Calculated properties

RPBE//rev-vdW-DF2 gives the reaction CH3NH* → CH3* + NH* on W(110) (remark: not checked against measurements) a reaction energy with each species adsorbed separately of -1.21 eV.
CCSD(T)//ωB97X-D3(BJ) gives the gas-phase reaction e + MoOCl(NH<sub>2</sub>) → NH<sub>2</sub>⁺ + MoOCl + 2e (remark: not checked against measurements; some of this molecule's thresholds have a large triples correction; a ground state's spin is unsure) an E<sub>th</sub> (thermochemical, 0 K) of 14.81 eV.
LAK on r2SCAN geometries gives a Ga atom (bonded to 4 O at 1.81 to 1.86 Å) in amorphous multicomponent oxide with In, Ga and Zn cations in a mole ratio of 2:2:1 (quenched structure 8, no defects) (remark: such values missed their lab check; a learned potential made the glass) a ⁷¹Ga quadrupolar coupling constant C_Q of 10.4 MHz.
r2SCAN-D4//ωB97X-D3(BJ) predicts that the CF<sub>3</sub>CHO + H⁻ channel of DEA to gaseous OCH<sub>2</sub>CF<sub>3</sub> (parent molecule: 2,2,2-trifluoroethoxyl radical) (remark: not checked against measurements) has an E<sub>th</sub> (thermochemical, 0 K) of 0.52 eV.
ωB97M-V//ωB97X-D3(BJ) predicts that the gas-phase protolysis CoCp(CO)2 + HI → CoI(CO)2 + CpH (remark: this method missed its lab check on activation energies) has an enthalpy barrier at 298 K with respect to the free reactants on the triplet potential energy surface of 56.6 kJ mol⁻¹.
transition-state theory on r2SCAN+rVV10 gives the reaction MoCl5 → MoCl4* + Cl* at a full inhibitor layer of (dimethylamino)trimethylsilane (bound by SiMe3(NMe2) + H* → SiC3H9* + C2H7N; 3.4 per nm²) on amorphous TiO2 with 4.1 OH per nm² (1.46 nm² cell, gas at 10 Pa) (remark: not checked against measurements; from a constrained structure, not a true saddle; one patch of a glass that a learned potential made; the top may be a constrained point on the way into the layer; with estimated vibrations) a log10 of the pre-exponential factor for the reaction from the adsorbed state in s⁻¹ at 400 °C of 11.5 and a lg(k/s⁻¹) for the reaction starting from the adsorbed state, 400 °C of 7.2.
HSE06 gives N on O's site in α-quartz SiO2 (P3221) (in its lowest form at each charge) (remark: the supercell may bias an open shell's anisotropy; not checked against measurements) a ΔE<sub>form</sub> at ε<sub>vol</sub> = -1.5% (hydrostatic), q = +1, E<sub>F</sub> at VBM of 13 meV, a ΔE<sub>form</sub> at ε<sub>vol</sub> = +1.5% (hydrostatic), q = +1, E<sub>F</sub> at VBM of -9 meV, a ΔE<sub>form</sub> (-2% biaxial strain, (001) plane, q = +1, E<sub>F</sub> at VBM) of 15 meV, a ΔE<sub>form</sub> (+2% biaxial strain, (001) plane, q = +1, E<sub>F</sub> at VBM) of 0 meV, a ΔE<sub>form</sub> (-1% strain, uniaxial stress ∥ [100], q = +1, E<sub>F</sub> at VBM, most stable orientation) of -4 meV and a ΔE<sub>form</sub> (+1% strain, uniaxial stress ∥ [100], q = +1, E<sub>F</sub> at VBM, most stable orientation) of -3 meV.
HSE06 ΔSCF on r2SCAN geometries predicts that a Ga atom (neighbours O at 1.81, 1.87, 1.90 and 1.93 Å; nearest metal Zn at 2.94 Å; 3.75 Å from the defect) at an O vacancy (charge +2; the missing O was bonded to 1 In and 2 Ga; nearest metals In at 2.0 Å, Ga at 2.7 Å, Ga at 3.0 Å, Ga at 3.2 Å and Ga at 3.7 Å) in low-density amorphous structure of InGaZnO<sub>4</sub> at 4.75 grams per cubic centimetre (remark: not checked against measurements; a learned potential made the glass; includes a lasting rearrangement of the glass; without the cell's charged background, about 0.2 eV higher per unit of positive charge) has a Ga 2p XPS binding energy shift vs. the mean over Ga atoms in the defect-free film of 0.03 eV.
PBEsol predicts that cubic Lu-Tl compound LuTl<sub>3</sub> (Pm-3m, no. 221) (r2SCAN lattice parameters and atomic positions) has an average Fermi velocity of 9.79 ×10⁵ m/s.
HSE06 predicts that Ir<sub>Al</sub> in alpha-aluminum oxide (R-3c, no. 167) (μ<sub>tot</sub>(q = +3) = 3 μB, μ<sub>tot</sub>(q = +2) = 2 μB) (remark: such energies were too low in their lab check) has a vertical transition energy for radiative electron capture, initial charge state +3 of 6.92 eV and an E<sub>opt</sub> (vertical), hole photoionization to the valence band from charge +3 of 1.19 eV.
HSE06-D3(BJ)//r2SCAN+rVV10 predicts that the reaction SiH4 → SiH3* + H* (opening one of the surface's Si-Ge bonds) on Si0.5Ge0.5(100)-(2×1), with one H on each dimer atom (1.22 nm² cell) (remark: r2SCAN+rVV10 missed its lab check on barriers; one random arrangement of the alloy) has a ΔE‡ (from the adsorbed state) of 2.12 eV and a saddle-point energy relative to the isolated reactants of 1.80 eV.
LAK on r2SCAN geometries gives an O atom (bonded to 1 Ga and 3 Zn; 3.55 Å from the defect) at interstitial H (charge -1; as H on metal; nearest metals Ga at 1.6 Å, Ga at 2.3 Å, Zn at 2.6 Å, Zn at 3.1 Å and Zn at 3.3 Å) in amorphous multicomponent oxide with In, Ga and Zn cations in a mole ratio of 1:3:6 (remark: such values missed their lab check; a learned potential made the glass; usually not the lowest form at this charge) a NQCC C_Q for ¹⁷O of 1.21 MHz.
r2SCAN-D4//ωB97X-D3(BJ) gives Cl⁻ formation from gaseous SiHFCl<sub>2</sub> by electron-induced ion-pair dissociation, leaving SiHFCl⁺ (remark: not checked against measurements) an E<sub>th</sub> (thermochemical, 0 K) of 9.37 eV.
rev-vdW-DF2 predicts that SiICH3 adsorbed on Si-terminated PtSi(011) (axes b < a < c) has a nearest-neighbor distance from adsorbate Si to surface Si of 2.33 Å, a nearest-neighbour Si_ads–Pt_surf distance of 2.40 Å, a nearest-neighbour I_ads–Si_surf distance of 2.86 Å, a C-H bond length of the adsorbed species of 1.10 Å, a C-Si bond length of the adsorbed species of 1.87 Å and a Si-I bond length of the adsorbed species of 2.60 Å.
r2SCAN on HSE06 geometries gives V<sub>Ga</sub> in zinc-blende gallium(III) phosphide (charge 0, spin 3/2, about Td symmetry, nucleus: P with 3 Ga at 2.36 Å, with the most spin, mean of 4 alike) (remark: the isotropic part lacks core polarization) an isotropic hfcc a(³¹P) of 174 MHz and a ³¹P anisotropic hyperfine coupling constant b (A∥ = a + 2b) of 54.0 MHz.
LDA gives polar o-Hf<sub>0.5</sub>Zr<sub>0.5</sub>O<sub>2</sub> with 6.25% of the cations replaced by La and 1.56% of the O sites left vacant as compensation ((111) layer strained biaxially by +2%, random alloy modelled by a single Hf<sub>15</sub>Zr<sub>15</sub>La<sub>2</sub>O<sub>63</sub> SQS, no domain walls, long axis as 1 and polarization direction as 3, fluorite taken as the nonpolar reference) (remark: not checked against measurements) an elastic constant C<sub>44</sub> of 77 GPa, an elastic constant C<sub>55</sub> of 67 GPa and an elastic constant C<sub>66</sub> of 99 GPa.
optB88-vdW//rev-vdW-DF2 gives the dissociation step *CH<sub>3</sub>C → *CH<sub>3</sub> + *C on the (10-11) facet of Ru (remark: the same calculation in rev-vdW-DF2 missed its lab check) an activation energy from the adsorbed reactant of 1.34 eV.
LDA on r2SCAN+rVV10 geometries predicts that an unsupported (001) thin film of β-phase (C2/m) Ga<sub>2</sub>O<sub>3</sub> with a thickness of 6 cation layers (indexed on a 12.2 × 3.0 × 5.8 Å cell, 2×1 cell, with 2 × (O replaced by 2 F) on each face per 37 Å² cell) (remark: not checked against measurements) has a surface energy γ (mean of both faces, relative to the crystal and free HF and H2O at 0 K) of -0.26 J/m^2, an energy relative to the bulk β (C2/m) phase and free HF and H2O at 0 K of -49.7 meV per cation, a ΔE<sub>rxn</sub> per O exchanged for 2 F (clean-slab reference, HF consumed, H<sub>2</sub>O formed, negative if favored) of -2.272 eV and a magnitude of the vacuum-level step across the film of 0.00 eV.
transition-state theory on r2SCAN+rVV10 with RPBE's prefactor predicts that a lone Ti ad-atom on Co(0001) (remark: this method missed its lab check on barriers) has a rate constant k<sub>hop</sub>(25 °C) per path, easiest direction of 3.3e+10 s⁻¹ and a rate constant k<sub>hop</sub>(100 °C) per path, easiest direction of 8.1e+10 s⁻¹.
r²SCAN predicts that orthorhombic Pca2₁ HfO<sub>2</sub> ((111) film, -3% biaxial strain, lowest-barrier unconstrained switching path found, 32 f.u.) (remark: not checked against measurements; the path passes a structure below both polar states) has a ferroelectric switching barrier of 22.5 meV per formula unit.
optB88-vdW//r2SCAN+rVV10 gives the reaction [C2H6N]* + HfCl4 → Cl* + [C2H6N]HfCl3 at a full inhibitor layer of (dimethylamino)trimethylsilane (bound by SiMe3(NMe2) → SiC3H9* + C2H6N*; 1.3 per nm²) on bare C54-TiSi<sub>2</sub>(001) slab (surface cell area 1.57 nm²) (remark: not checked against measurements; the slab has a lower form) a ΔE, separated reactants → separated products of -0.49 eV.
PBE0-D3(BJ) on r2SCAN+rVV10 geometries predicts that the reaction Si-CH3 + HF → Si-F + CH4 of one molecule with one Si-CH3 bond in OSG (SiCOH) with one methyl group per three Si atoms (modeled as Si<sub>30</sub>C<sub>10</sub>O<sub>55</sub>H<sub>30</sub>) (attack at the Si of one SiO3C1 unit, 1.83 Å bond taken as typical, leaving C attached to 3 H and 1 Si at 110°, 111° and 112° to this bond) (remark: barely checked against measurements; the glass is a bond-switching model; probably about 0.2 eV too low, to judge by coupled cluster on molecules) has a transition state energy E<sub>TS</sub> (referenced to the free gas and pristine glass) of 1.60 eV and an E<sub>act</sub> with respect to the molecule's most favorable state next to the bond of 2.01 eV.
HSE06 gives interstitial H near the interface of nitrided SiO2 on the polar faces of 4H-SiC (1.0 Å into the 4H-SiC from interface 1, the Si face, (0001), of 4H-SiC against nitrided SiO2, bonded to 1 C + 1 Si at charge +1, bonded to 2 Si at charge -1) (remark: one site in one model; a metastable level; its depth differs with its charge; this method missed its lab check) a defect level (0/-1) above E<sub>V</sub> of 4H-SiC of 1.70 eV, a 0/-1 transition level below the CBM of 4H-SiC of 1.44 eV, a 0/-1 trap level above the valence band edge of amorphous SiO<sub>2</sub> of 4.25 eV and a CTL (0/-1) depth below the a-SiO<sub>2</sub> CBM of 3.22 eV.
RPBE on rescaled rev-vdW-DF2 geometries gives Mo in place of one Al atom 2.2 Å below the Al/Rh-terminated RhAl(110) surface (remark: the same calculation in rev-vdW-DF2 missed its lab check on pure metals) an E<sub>sub</sub> (Mo replacing Al, solid Mo and Al as references) of 2.80 eV and an E<sub>seg</sub> (vs. equivalent site 4.3 Å deep, negative when this site is preferred) of -0.57 eV.
ωB97M-V//ωB97X-D3(BJ) predicts that the gas-phase dissociation Hf(NEt2)3⁻ → Hf(NEt2)2⁻ + NEt2 (remark: not checked against measurements; more diffuse functions might bind the anion more) has a fragmentation energy at 0 K of 3.86 eV.
RPBE on rescaled r2SCAN geometries gives a freestanding 1.14-nm-thick (001)-oriented thin film of tetragonal tantalum phosphide (I4<sub>1</sub>md, no. 109) (8 atomic layers thick, inequivalent surfaces, Ta termination on top, T = 300 K, current ∥ the more conductive in-plane ⟨100⟩ axis) (remark: not checked against measurements; functionals differ widely on its moments) a Sharvin conductance per unit width with E<sub>F</sub> shifted by -0.2 eV of 8.71 G₀/nm, a Sharvin conductance per unit width with E<sub>F</sub> shifted by -0.1 eV of 8.12 G₀/nm, a Sharvin conductance per unit width with E<sub>F</sub> shifted by +0.1 eV of 6.61 G₀/nm and a Sharvin conductance per unit width with E<sub>F</sub> shifted by +0.2 eV of 6.01 G₀/nm.
ωB97M(2)//PBE0-D3(BJ) gives the gas-phase reaction InH2(NMe2) → InH2 + NMe2 (remark: not checked against measurements) a reaction enthalpy for bond cleavage at 298 K of 276.0 kJ mol⁻¹.
RPBE predicts that a lone Mo atom adsorbed on Cu(111) with both in-plane lattice constants expanded by 1.5% (remark: the same calculation in r2SCAN+rVV10 missed its lab check on metal adatoms) has an adsorption energy referenced to the isolated gas-phase atom (negative if bound) of -2.004 eV.
rev-vdW-DF2 predicts that the SiHF<sub>2</sub> adsorbate on Rh(111) has a nearest-neighbour Si_ads–Rh_surf distance of 2.30 Å, a largest F-Si bond length inside the adsorbate of 1.63 Å and a Si-H bond length of the adsorbed species of 1.49 Å.
HSE06 predicts that O<sub>i</sub> in 4H-silicon carbide (4H polytype, charge -1, spin 1/2, about Cs symmetry, nucleus: Si with 4 C at 1.87 to 1.89 Å, 2.73 Å from the atom with the most spin, mean of 2 alike) (remark: this charge is never the stable one; probably depends on the cell's size; rough, as it's sensitive to the k-mesh; the isotropic part lacks core polarization) has a ²⁹Si A-tensor principal component of least magnitude of -16.8 MHz, a median-magnitude eigenvalue of A(²⁹Si) of -16.9 MHz and a ²⁹Si principal hyperfine coupling constant of largest magnitude of -22.1 MHz.
rev-vdW-DF2 gives N<sub>2</sub>H<sub>4</sub> on MeCp-covered Ir(111) (MeCp coverage 1.9 nm⁻²) (supercell area of 1.61 nm²) (remark: this method missed its lab check on clean surfaces; the clean surface's cell may differ in width) an E<sub>ads</sub> − E<sub>ads</sub>(clean surface), positive if weaker of 0.48 eV.
rev-vdW-DF2 predicts that solid Cu(C14H28N3OS)2 (C14H28N3OS has SMILES CC(C)N(C(=O)N=C([S-])N(C(C)C)C(C)C)C(C)C) (molecular solid, space group: P-1, formula units per primitive cell: 1) (remark: this method missed its lab check on differences between like compounds) has a vibrational zero-point energy of the vapour relative to the solid of -4.1 kJ mol⁻¹.